## lithium aluminum oxide LiAlO2 (space group P3121, no. 152)
DFT (r2SCAN) results
density: 2.76 g/cm³
cohesive energy: 5.56 eV/atom
experiment: LiAlO2 (phase not stated): density = 2.55 g/cm³

## strontium yttrium silver selenide Sr2YAgSe4 (space group C2/m, no. 12)
DFT (r2SCAN) results
volume: 27.4 Å³ per atom

## MnSiB (space group Cmcm, no. 63), no spin
DFT (r2SCAN) results
density: 5.63 g/cm³
cohesive energy: 4.68 eV/atom
states at Fermi level: 1.12 per eV per atom

## sodium manganese telluride Na6Mn5Te8 (space group C2, no. 5)
DFT (r2SCAN) results
remark: the magnetic order is undecided
net moment: 0.26 μB per atom